DFT results

When a Mn_Al center in aluminium nitride (q = +2, S = 1, approx. C3v) is calculated with hybrid DFT (HSE06), the sum of Al atomic spin populations is 0.07 electrons, the sum of Mn atomic spin populations is 2.21 electrons and the sum of N atomic spin populations is -0.28 electrons.